- Mn2PtSc3 [P4/mmm, No. 123]: MACE-MPA-0 (machine-learned potential) formation energy -0.40 eV atom⁻¹